{"formula": "ZrO2", "sg": "Pca21", "case": "polar orthorhombic structure, axes b < c < a, in shear on (110) along [001], other stresses relaxed", "xc": "RPBE", "remark": "the same calculation in r2SCAN missed its lab check; the functionals may not fail in the same way; the crystal gives way abruptly", "theoretical strength in shear τ_th (first local maximum of the Cauchy stress) [GPa]": 1.69}
{"formula": "zinc-blende GaP", "sg": "F-43m", "case": "Zn migration by the interstitial mechanism, path: the lowest for long-range travel, charge +2", "xc": "HSE06", "remark": "not checked against measurements", "lowest eigenvalue of the saddle-point elastic dipole tensor relative to the orientation-averaged ground state (positive for lattice expansion) [eV]": -1.8, "middle principal value of the elastic dipole difference between the transition state and the orientational average of the ground state, positive for expansion [eV]": 0.9, "maximum eigenvalue of the elastic dipole difference P_saddle − ⟨P_gs⟩, with ⟨ ⟩ the average over orientations (positive = expansive) [eV]": 0.9}